Calculated properties

amorphous In2O3, O atom (neighbours In at 1.99 Å (which has 5 O), In at 2.06 Å (6 O), In at 2.11 Å (6 O)), defect-free, quenched sample 3 by LAK ΔSCF on r²SCAN geometries (remark: not checked against measurements; a learned potential made the glass) → O 1s core-level binding energy shift relative to the O average in the defect-free film -0.41 eV
SiO2 on (001) silicon, O atom (bonded to 2 Si at 1.63 Å with an angle of 128°; 3.4 Å from the defect's centre; 4.7 Å into the amorphous SiO2 from the interface) at a Si dangling bond (backed by three O) (charge 0; spin moment 1 μB; 3.1 Å into the amorphous SiO2 from the interface) in a stack by r²SCAN ΔSCF on HSE06 geometries (remark: atoms' shifts narrowly missed their lab check; one small model of the interface; the mean of any spin-split line) → E_B − ⟨E_B⟩ for O 1s (average taken inside the amorphous SiO2 without the defect) -0.02 eV
InGaZnO4 in a low-density amorphous state at 5.24 g/cm³, O atom (neighbours Ga at 1.84 Å (which has 4 O), Ga at 1.84 Å (4 O), In at 2.50 Å (5 O); 2.35 Å from the defect) at interstitial H (charge -1; as H on metal; nearest metals In at 1.8 Å, In at 1.9 Å, Zn at 2.6 Å, Ga at 2.8 Å and In at 3.4 Å) by LAK ΔSCF on r²SCAN geometries (remark: not checked against measurements; a learned potential made the glass; usually not the lowest form at this charge; includes a lasting rearrangement of the glass; without the cell's charged background, about 0.2 eV higher per unit of positive charge) → O 1s core-level binding energy shift relative to the O average in the defect-free film -0.12 eV
hydroxylated monoclinic HfO2(-111), with 2.3 terminal OH and 2.3 bridging OH per nm², O atom (in CH3O; bonded to C, and to Hf of the surface; accepting 2 H bonds from O) of reacted SiMe3(OMe) (split into C3H9Si (on O) and CH3O (on Hf)), coverage 0.76 per nm² by PBEsol ΔSCF on r²SCAN+rVV10 geometries (remark: not checked against measurements; other products may be lower) → core-level O 1s binding-energy shift (relative to O bonded to C and Si in gaseous SiMe3(OMe)) -1.46 eV
clean (001) face of TiSi2 in the C54 structure, O atom (bonded to C, and to Ti of the surface) of intact adsorbed acetylacetone (enol), at a coverage of 0.64/nm² by r²SCAN ΔSCF on r²SCAN+rVV10 geometries (remark: not checked against measurements; the thin slab distorts; the surface is metastable, as it has a lower form) → core-level O 1s binding-energy shift (relative to O bonded to C in gaseous Hacac, after adding the adsorbate-free surface's work function) -2.00 eV, initial-state part of the O 1s shift (relative to O bonded to C in gaseous Hacac, after adding the adsorbate-free surface's work function) 0.59 eV, final-state (screening) part of the O 1s shift (relative to O bonded to C in gaseous Hacac, after adding the adsorbate-free surface's work function) -2.59 eV
amorphous In-Ga-Zn oxide (In:Ga:Zn = 4:1:1), O atom (of a hydroxyl; neighbours Ga at 1.96 Å (which has 4 O), In at 2.28 Å (5 O), In at 2.35 Å (5 O); H at 0.972 Å; 0.97 Å from the defect) at interstitial H (charge +1; as a hydroxyl; nearest metals Ga at 2.4 Å, In at 2.7 Å, In at 2.7 Å, Ga at 2.9 Å and Ga at 3.1 Å) by r²SCAN ΔSCF (remark: a learned potential made the glass; without the cell's charged background, about 0.2 eV higher per unit of positive charge) → O 1s core-level binding energy shift relative to the O average in the defect-free film 2.37 eV
non-crystalline In–Ga–Zn oxide with [In]:[Ga]:[Zn] = 10:1:1, O atom (neighbours In at 2.06 Å (which has 5 O), In at 2.11 Å (5 O), In at 2.11 Å (6 O); 2.98 Å from the defect) at an O vacancy holding one H (charge +1; as H on metal; the missing O was bonded to 4 In; nearest metals In at 2.1 Å, In at 2.2 Å, In at 2.3 Å, In at 2.6 Å and In at 3.5 Å) by HSE06 ΔSCF on r²SCAN geometries (remark: not checked against measurements; a learned potential made the glass; without the cell's charged background, about 0.2 eV higher per unit of positive charge) → O 1s core-level binding energy shift relative to the O average in the defect-free film 0.02 eV
HfO2 on Ga-terminated GaAs(001), O atom (bonded to 4 Hf at 2.08 to 2.31 Å; 2.8 Å into the amorphous HfO2 from the interface) in a stack by PBEsol ΔSCF on HSE06 geometries (remark: atoms' shifts narrowly missed their lab check; one small model of the interface) → ΔE_B(O 1s) referenced to the average line position inside the a-HfO2 layer 0.18 eV, O 1s binding-energy shift in the initial-state approximation, referenced to the mean line inside the amorphous HfO2 layer 0.25 eV, final-state contribution to the O 1s core-level shift relative to the mean line inside the amorphous HfO2 -0.07 eV
Si-face 4H-SiC(0001) with 1 ML of H in on-top sites, O atom (in OH; bonded to H, and to Si of the surface; donating an H bond to O) of reacted O2 (split into 2 × OH (with H from the slab, on Si)), at a coverage of 1.02/nm² by PBEsol ΔSCF on r²SCAN+rVV10 geometries (remark: not checked against measurements; other products may be lower) → O 1s BE shift from O with 2 bonded H neighbors in H2O vapor -2.94 eV
amorphous HfO2 on amorphous SiO2, O atom (bonded to 3 Hf at 2.04 to 2.09 Å; 2.2 Å from the defect's centre; 5.2 Å into the amorphous HfO2 from the interface) at an O vacancy (charge +1; spin moment 1 μB; 5.5 Å into the amorphous HfO2 from the interface) in a stack by PBEsol ΔSCF on HSE06 geometries (remark: atoms' shifts narrowly missed their lab check; one small model of the interface; the mean of any spin-split line) → E_B − ⟨E_B⟩ for O 1s (average taken inside the amorphous HfO2 without the defect) 0.17 eV
clean (0001) surface of ruthenium, O atom (bonded to H and C, and to Ru of the surface; donating an H bond to O) of intact adsorbed acetylacetone (enol), at a coverage of 0.99/nm² by r²SCAN ΔSCF on r²SCAN+rVV10 geometries (remark: not checked against measurements) → core-level O 1s binding-energy shift (relative to O bonded to H and C in gaseous Hacac, after adding the adsorbate-free surface's work function) -0.99 eV, initial-state part of the O 1s shift (relative to O bonded to H and C in gaseous Hacac, after adding the adsorbate-free surface's work function) 1.81 eV, final-state (screening) part of the O 1s shift (relative to O bonded to H and C in gaseous Hacac, after adding the adsorbate-free surface's work function) -2.80 eV
wurtzite zinc oxide, arsenic incorporated on the zinc sublattice, charge +3, atom: O with 1 As at 1.72 Å and 3 Zn at 2.21 to 2.24 Å, 1.7 Å from the defect by PBEsol ΔSCF on r²SCAN geometries (remark: such values missed their lab check) → O 1s binding energy shift with respect to the pristine bulk 2.80 eV
amorphous SiO2 on the (-201) surface of β-Ga2O3, O atom (bonded to 2 Si at 1.60 to 1.61 Å with an angle of 139°; 5.6 Å into the amorphous SiO2 from the interface) in a stack by PBEsol ΔSCF on HSE06 geometries (remark: atoms' shifts narrowly missed their lab check; one small model of the interface; includes this model's interface dipole) → O 1s core-level shift relative to the mean binding energy inside the β-Ga2O3 1.39 eV, initial-state part of the O 1s shift (relative to the mean line inside the β-Ga2O3) -0.19 eV, final-state (screening) part of the O 1s shift (relative to the mean line inside the β-Ga2O3) 1.58 eV
non-crystalline In–Ga–Zn oxide with [In]:[Ga]:[Zn] = 1:1:4, O atom (of a hydroxyl; neighbours Zn at 2.03 Å (which has 4 O), Zn at 2.05 Å (4 O), Zn at 2.10 Å (4 O); H at 1.003 Å; 1.0 Å from the defect) at interstitial H (charge -1; as a hydroxyl; nearest metals Zn at 2.5 Å, Zn at 2.5 Å, Zn at 2.5 Å, Zn at 2.6 Å and Zn at 3.1 Å) by LAK ΔSCF on r²SCAN geometries (remark: a learned potential made the glass; metals trap two of the electrons, and in HSE06 such forms are almost never as stable as charge +1; without the cell's charged background, about 0.2 eV higher per unit of positive charge) → O 1s core-level binding energy shift relative to the O average in the defect-free film 1.55 eV
(101) surface of α-cristobalite SiO2 with a single-silanol density of 4.9 nm⁻², O atom (in Cl3HHfLaO2; bonded to Hf and La) of the adsorbed product of the step La-O-H* + HfCl4 → La-O-HfCl3* + HCl (earlier: LaCp3 binds at O-H and loses Cp as CpH, then H2O replaces the grafted group's Cp with OH, releasing CpH (twice)), at a coverage of 0.61/nm² by PBEsol ΔSCF on r²SCAN+rVV10 geometries (remark: not checked against measurements; the product may have lower forms) → O 1s BE shift from O with 2 bonded H neighbors in H2O vapor -4.35 eV
hydroxylated anatase TiO2(001), with 4.7 terminal OH per nm², O atom (in C9H21O6Ti; bonded to C and O; accepting an H bond from O) of the adsorbed product of the step O-Ti(OiPr)3* + O3 → O-Ti(OiPr)2(OCMe2-OOOH)* (earlier: Ti(OiPr)4 binds at O-H and loses OiPr as iPrOH), coverage 0.78 per nm² by PBEsol ΔSCF on r²SCAN+rVV10 geometries (remark: not checked against measurements; the real surface's full reconstruction is left out; the product may have lower forms) → ΔE_B(O 1s) relative to O-bound O in O3 gas -3.51 eV
clean Si(100)-p(2×2) surface with asymmetric dimers, O atom (bonded to C, and to Si of the surface) of intact adsorbed acetone, at a coverage of 0.85/nm² by HSE06 ΔSCF on r²SCAN+rVV10 geometries (remark: not checked against measurements) → core-level O 1s binding-energy shift (relative to O bonded to C in gaseous acetone) -1.94 eV
amorphous In-Ga-Zn oxide (In:Ga:Zn = 1:3:6), O atom (neighbours Ga at 1.83 Å (which has 3 O), Zn at 2.04 Å (4 O), Zn at 2.12 Å (4 O), Zn at 2.21 Å (3 O); 2.49 Å from the defect) at an O vacancy (charge 0; the missing O was bonded to 1 Ga and 3 Zn; nearest metals Zn at 1.4 Å, Zn at 1.6 Å, Zn at 2.0 Å, Ga at 2.5 Å and Zn at 2.9 Å) by r²SCAN ΔSCF (remark: not checked against measurements; a learned potential made the glass) → O 1s core-level binding energy shift relative to the O average in the defect-free film 0.33 eV
non-crystalline In–Ga–Zn oxide with [In]:[Ga]:[Zn] = 2:1:3, O atom (neighbours Ga at 1.87 Å (which has 4 O), In at 2.15 Å (6 O), In at 2.19 Å (5 O), In at 2.62 Å (5 O); 2.85 Å from the defect) at interstitial H (charge -1; as H on metal; nearest metals In at 1.7 Å, Ga at 2.6 Å, Zn at 2.7 Å, Ga at 2.8 Å and Zn at 3.1 Å) by HSE06 ΔSCF on r²SCAN geometries (remark: not checked against measurements; a learned potential made the glass; usually not the lowest form at this charge; includes a lasting rearrangement of the glass; without the cell's charged background, about 0.2 eV higher per unit of positive charge) → O 1s core-level binding energy shift relative to the O average in the defect-free film 0.37 eV
non-crystalline In–Ga–Zn oxide with [In]:[Ga]:[Zn] = 3:1:2, O atom (neighbours Zn at 1.97 Å (which has 4 O), Zn at 1.99 Å (5 O), Zn at 2.00 Å (4 O), Ga at 2.04 Å (5 O)), pristine structure from quench run 2 by r²SCAN ΔSCF (remark: not checked against measurements; a learned potential made the glass) → O 1s core-level binding energy shift relative to the O average in the defect-free film -0.60 eV
HfO2/SiO2 on Si(001) (model 2), O atom (bonded to 2 Si at 1.64 to 1.65 Å with an angle of 152°; 1.6 Å from the defect's centre; 0.1 Å into the Si from the Si/SiO2 interface at the channel's lower face) at a Si dangling bond (backed by two Si and one O) (charge 0; spin moment 1 μB; 0.6 Å into the Si from the Si/SiO2 interface at the channel's lower face) in a stack by PBEsol ΔSCF on HSE06 geometries (remark: atoms' shifts narrowly missed their lab check; one small model of the interface; the mean of any spin-split line; includes this model's interface dipole) → E_B(O 1s) − mean E_B(O 1s, interior of defect-free a-SiO2 on the upper channel face) -1.43 eV
β-Si3N4(0001) with 6.0 NH2 and 6.0 NH per nm², O atom (in C13H17HfO; bonded to C and Hf; accepting an H bond from N) of the adsorbed product of the step N-H* + Hf(MeCp)2Me(OMe) → N-Hf(MeCp)2(OMe)* + CH4, coverage 0.67 per nm² by PBEsol ΔSCF on r²SCAN+rVV10 geometries (remark: not checked against measurements; the product may have lower forms) → core-level O 1s binding-energy shift (relative to O bonded to C and Hf in gaseous Hf(MeCp)2Me(OMe)) -0.90 eV
amorphous InZnO_x (In/Zn = 1/5), O atom (of a hydroxyl; neighbours Zn at 2.00 Å (which has 3 O), Zn at 2.03 Å (4 O), Zn at 2.08 Å (5 O); H at 1.008 Å; 1.01 Å from the defect) at interstitial H (charge -1; as a hydroxyl; nearest metals Zn at 2.3 Å, Zn at 2.3 Å, Zn at 2.6 Å, Zn at 2.7 Å and Zn at 2.9 Å) by r²SCAN ΔSCF (remark: a learned potential made the glass; it may ionize in a larger cell; metals trap two of the electrons, and in HSE06 such forms are almost never as stable as charge +1; without the cell's charged background, about 0.2 eV higher per unit of positive charge) → O 1s core-level binding energy shift relative to the O average in the defect-free film 0.65 eV
Al2O3 on Al0.25Ga0.75N(0001), O atom (bonded to 3 Al at 1.74 to 1.84 Å; 2.8 Å from the defect's centre; 5.1 Å into the amorphous Al2O3 from the interface at the Ga face (0001) of Al0.25Ga0.75N) at an O vacancy (charge 0; 3.2 Å into the amorphous Al2O3 from the interface at the N face (000-1) of Al0.25Ga0.75N) in a stack by HSE06 ΔSCF (remark: atoms' shifts narrowly missed their lab check; one small model of the interface; the glass has partly ordered) → E_B − ⟨E_B⟩ for O 1s (average taken inside the amorphous Al2O3 without the defect) 0.13 eV